{"compound": "La11Fe4Ga9 intermetallic", "space_group": "Cmmm", "method": "r²SCAN", "avg. Bader vol. (La) [Å^3]": 24.3, "avg. Bader vol. (Fe) [Å^3]": 19.2, "avg. Bader vol. (Ga) [Å^3]": 27.4}
{"compound": "V2AlN", "space_group": "P63/mmc", "method": "r²SCAN", "avg. Bader vol. (V) [Å^3]": 10.7, "avg. Bader vol. (Al) [Å^3]": 15.7, "avg. Bader vol. (N) [Å^3]": 9.5}
{"compound": "B11 TiAg", "method": "r²SCAN", "avg. Bader vol. (Ti) [Å^3]": 14.0, "avg. Bader vol. (Ag) [Å^3]": 19.6}
{"compound": "Ba2Pt2Al", "space_group": "R-3m", "method": "r²SCAN+rVV10", "avg. Bader vol. (Ba) [Å^3]": 45.5, "avg. Bader vol. (Pt) [Å^3]": 29.6, "avg. Bader vol. (Al) [Å^3]": 8.3}